DFT results

We ran r2SCAN meta-GGA on V<sub>2</sub>Sb (I4/mmm, no. 139) and found that its occupation n_3d per V atom is 3.9, its mean energy of the filled vanadium 3d states measured from the Fermi level is -1.53 eV, its occupation n_5s per Sb atom is 1.6, its mean energy of the filled antimony 5s states measured from the Fermi level is -9.96 eV, its occupation n_5p per Sb atom is 3.9 and its mean energy of the filled antimony 5p states measured from the Fermi level is -3.34 eV.